Computed values

gas-phase reaction Al(dmap)(CH3)2 → Al(CH3)2 + dmap, dmap: 1-dimethylamino-2-propoxide by a collision-limit estimate on CCSD(T)//PBE0-D3(BJ) with Lindemann falloff (remark: not checked against measurements) → decadic logarithm of the maximum rate coefficient in s⁻¹ at 300 °C in 100 Pa of N2 -33.1
gas-phase reaction cyclo[CH(CH(CH3)2)CH2CH2CH(CH3)CH2CH2] → cyclo[CH(CH3)CH2CH2CHCH2CH2] + CH3CHCH3 by a collision-limit estimate on PBE0-D3(BJ) with Lindemann falloff (remark: not checked against measurements) → decadic logarithm of the maximum rate coefficient in s⁻¹ at 300 °C in 100 Pa of N2 -8.1
gas-phase reaction Ti(CH3)Cl3 → TiCl3 + CH3 by a collision-limit estimate on ωB97M-V//PBE0-D3(BJ) with Lindemann falloff (remark: not checked against measurements) → decadic logarithm of the maximum rate coefficient in s⁻¹ at 300 °C in 100 Pa of N2 -1.9
gas-phase reaction CH3CCH → CH2CCH + H by a collision-limit estimate on ωB97M-V//PBE0-D3(BJ) with Lindemann falloff (remark: not checked against measurements) → decadic logarithm of the maximum rate coefficient in s⁻¹ at 300 °C in 100 Pa of N2 -18.1
gas-phase reaction Zn(C2H5)F → ZnF + C2H5 by a collision-limit estimate on ωB97M-V//PBE0-D3(BJ) with Lindemann falloff (remark: not checked against measurements) → decadic logarithm of the maximum rate coefficient in s⁻¹ at 300 °C in 100 Pa of N2 -8.8
gas-phase reaction CH2NH → CHNH + H by a collision-limit estimate on r2SCAN-D4//PBE0-D3(BJ) with Lindemann falloff (remark: not checked against measurements) → decadic logarithm of the maximum rate coefficient in s⁻¹ at 300 °C in 100 Pa of N2 -21.7
gas-phase reaction Al(C2H5)2Br → Al(C2H5)2 + Br by a collision-limit estimate on CCSD(T)//PBE0-D3(BJ) with Lindemann falloff (remark: not checked against measurements) → decadic logarithm of the maximum rate coefficient in s⁻¹ at 300 °C in 100 Pa of N2 -23.5
gas-phase reaction CH3CH2CH3 → C2H5 + CH3 by a collision-limit estimate on ωB97M-V//PBE0-D3(BJ) with Lindemann falloff (remark: not checked against measurements) → decadic logarithm of the maximum rate coefficient in s⁻¹ at 300 °C in 100 Pa of N2 -14.4
gas-phase reaction cyclo[CH2CH2CH2CHCH] → cyclo[CH2CH2CHCHCH] + H by a collision-limit estimate on ωB97M-V//PBE0-D3(BJ) with Lindemann falloff (remark: not checked against measurements) → decadic logarithm of the maximum rate coefficient in s⁻¹ at 300 °C in 100 Pa of N2 -15.1
the gas-phase reaction CH3C(CH3)C(CH3)CH3 → CH3C(CH2)C(CH3)CH3 + H by a collision-limit estimate on ωB97M(2)//PBE0-D3(BJ) with Lindemann falloff (remark: not checked against measurements) → decadic logarithm of the maximum rate coefficient in s⁻¹ at 300 °C in 100 Pa of N2 -15.7
gas-phase reaction MoOBr3 → MoOBr2 + Br by a collision-limit estimate on ωB97M-V//PBE0-D3(BJ) with Lindemann falloff (remark: not checked against measurements) → decadic logarithm of the maximum rate coefficient in s⁻¹ at 300 °C in 100 Pa of N2 -7.2
gas-phase reaction CH2CHC(O)CHCHCCH → CHCCHCHCO + CH2CH by a collision-limit estimate on PBE0-D3(BJ) with Lindemann falloff (remark: not checked against measurements) → decadic logarithm of the maximum rate coefficient in s⁻¹ at 300 °C in 100 Pa of N2 -11.6
the gas-phase reaction Al(CH3)Br2 → AlBr2 + CH3 by a collision-limit estimate on ωB97M(2)//PBE0-D3(BJ) with Lindemann falloff (remark: not checked against measurements) → decadic logarithm of the maximum rate coefficient in s⁻¹ at 300 °C in 100 Pa of N2 -13.9
gas-phase reaction NHCHCHNH → NHCHCNH + H by a collision-limit estimate on CCSD(T)//PBE0-D3(BJ) with Lindemann falloff (remark: not checked against measurements) → decadic logarithm of the maximum rate coefficient in s⁻¹ at 300 °C in 100 Pa of N2 -19.5
gas-phase reaction HiPr-amd → CH3CH(CH3)NHC(CH3)NCHCH3 + CH3, HiPr-amd: N,N'-diisopropylacetamidine by a collision-limit estimate on r2SCAN-D4//PBE0-D3(BJ) with Lindemann falloff (remark: not checked against measurements) → decadic logarithm of the maximum rate coefficient in s⁻¹ at 300 °C in 100 Pa of N2 -5.5
gas-phase reaction Sc(acac)3 → Sc(acac)2 + acac, acac: acetylacetonate by a collision-limit estimate on r2SCAN-D4//PBE0-D3(BJ) with Lindemann falloff (remark: not checked against measurements) → decadic logarithm of the maximum rate coefficient in s⁻¹ at 300 °C in 100 Pa of N2 -18.0
gas-phase reaction Rh(EtCp)(chd) → Rh(cyclo[CH2CHCHCHCHCH])(EtCp) + H, chd: 1,3-cyclohexadiene by a collision-limit estimate on PBE0-D3(BJ) with Lindemann falloff (remark: not checked against measurements) → decadic logarithm of the maximum rate coefficient in s⁻¹ at 300 °C in 100 Pa of N2 -13.1
gas-phase reaction CH3CH(CH3)NHCCH → CH3CHCH3 + CHCNH by a collision-limit estimate on PBE0-D3(BJ) with Lindemann falloff (remark: not checked against measurements) → decadic logarithm of the maximum rate coefficient in s⁻¹ at 300 °C in 100 Pa of N2 -4.2
the gas-phase reaction CH3C(O)CHO → OCHCO + CH3 by a collision-limit estimate on CCSD(T)//PBE0-D3(BJ) with Lindemann falloff (remark: not checked against measurements) → decadic logarithm of the maximum rate coefficient in s⁻¹ at 300 °C in 100 Pa of N2 -13.3
gas-phase reaction Al(N(CH3)2)2(MeCp) → Al(N(CH3)2)(CH3N)(MeCp) + CH3 by a collision-limit estimate on PBE0-D3(BJ) with Lindemann falloff (remark: not checked against measurements) → decadic logarithm of the maximum rate coefficient in s⁻¹ at 300 °C in 100 Pa of N2 -11.0
gas-phase reaction Mo(C6H6)(CO)3 → Mo(CO)3 + C6H6 by a collision-limit estimate on ωB97M(2)//PBE0-D3(BJ) with Lindemann falloff (remark: not checked against measurements) → decadic logarithm of the maximum rate coefficient in s⁻¹ at 300 °C in 100 Pa of N2 -8.0
gas-phase reaction Ru(tmm)(CO)3 → Ru(CO)3 + tmm, tmm: trimethylenemethane by a collision-limit estimate on PBE0-D3(BJ) with Lindemann falloff (remark: not checked against measurements; a species has a lower, rearranged form; the products need a change of spin) → decadic logarithm of the maximum rate coefficient in s⁻¹ at 300 °C in 100 Pa of N2 -17.0
gas-phase reaction CH3NHCH2CH2N(CH3)CH3 → CH3N(CH2)CH3 + CH3NHCH2 by a collision-limit estimate on r2SCAN-D4//PBE0-D3(BJ) with Lindemann falloff (remark: not checked against measurements) → decadic logarithm of the maximum rate coefficient in s⁻¹ at 300 °C in 100 Pa of N2 -3.5
gas-phase reaction Rh(EtCp)(cod) → Rh(cyclo[C(CH2)CHCHCHCH])(cod) + CH3, cod: 1,5-cyclooctadiene by a collision-limit estimate on r2SCAN-D4//PBE0-D3(BJ) with Lindemann falloff (remark: not checked against measurements) → decadic logarithm of the maximum rate coefficient in s⁻¹ at 300 °C in 100 Pa of N2 -7.2